Simulation summary

Formula; Symmetry; Case; Method; Remark; Result
Al₃Ga₃P₄As₂; Pm; neutral V_Al (site 3 of 3), 24-atom simulation cell; r²SCAN; doubtful: the moment doesn't fit the electron count, so bands are partly filled on this k-mesh; "net spin magnetic moment per cell 0.778 Bohr magnetons; maximum site-projected spin moment 0.387 Bohr magnetons"
Mo₂W₂S₃Te₅; P3m1; Sb_S (site 3 of 3), substitution level 1/12; HSE; doubtful; "net spin magnetic moment per cell 0.500 Bohr magnetons; maximum site-projected spin moment 0.130 Bohr magnetons"
Si₂CN₄; Pc; Fe_Si, substitution level 1/8; PBEsol+SOC; -; "net spin magnetic moment per cell 3.997 Bohr magnetons; maximum site-projected spin moment 3.313 Bohr magnetons; maximum absolute site-resolved orbital moment m_orb 0.005 Bohr magnetons"
MnTl₂NaCl₆; I4/m; neutral V_Cl (next to 1 Mn), 30-atom simulation cell; GGA-PBEsol; -; "net spin magnetic moment per cell 13 Bohr magnetons; maximum site-projected spin moment 3.932 Bohr magnetons"